monoclinic Ru5GeSi2 (space group P2/m), biaxial ε_∥ = -3%, (100) plane; MACE-MPA-0 (machine-learned potential); volume 13 Å³ per atom
B2AsSb (space group P3m1), -0.8% biaxial strain in the (0001) plane; PET-OMAD-S (machine-learned potential); lowest optical phonon at the zone centre (negative if imaginary) 86.72 cm⁻¹
orthorhombic SnTiBa2O6 (space group Pmm2), uniaxial strain ε = -0.8% along [001]; PET-OMAD-S (machine-learned potential); volume 13 Å³ per atom
monoclinic Ga2ScBP4 (space group Pm); DFT (PBE); lattice constant a 6.346 Å; lattice constant b 3.709 Å; lattice constant c 6.653 Å; density 3.384 g/cm³; mean distance to the nearest neighbour 2.210 Å; β of the conventional cell 90.10 °
trigonal SnZrSSe3 (space group P3m1), +2% biaxial strain parallel to (0001), zero out-of-plane strain; CHGNet 0.3.0+D3(BJ) (machine-learned potential); energy relative to the unstrained cell 4.937 meV/atom; mean in-plane stress, positive in tension 1.601 GPa
orthorhombic CaS3 (calcium trisulfide) (space group Pmm2); DFT (PBEsol) (remark: doubtful: the k-mesh, or the interpolation on it, may be too coarse); longest distance from Ca to its first shell of neighbours 2.880 Å
CuPt-ordered In0.5Ga0.5Sb, biaxial ε_∥ = +2%, (0001) plane; DFT (PBEsol); lowest optical phonon at the zone centre (negative if imaginary) 34.93 cm⁻¹
trigonal CoFeSi (space group P-3m1), biaxial ε_∥ = +2.4%, (0001) plane; DFT (PBE); lattice constant a 4.040 Å; lattice constant c 4.802 Å; density 6.990 g/cm³; mean distance to the nearest neighbour 2.386 Å; shortest distance from Si to its first shell of neighbours 2.378 Å; longest distance from Si to its first shell of neighbours 2.904 Å